Calculated properties

At the SevenNet-l3i5 (machine-learned potential) level, ordered GaSb$_{0.5}$As$_{0.5}$ (space group P3m1) ((2,2) superlattice) shows a volume of 26.6 Å³ per atom.

According to PBEsol, Nb$_{2}$V$_{2}$Pt (space group P2/c) ((2,2) superlattice) has a volume of 15.2 Å³ per atom.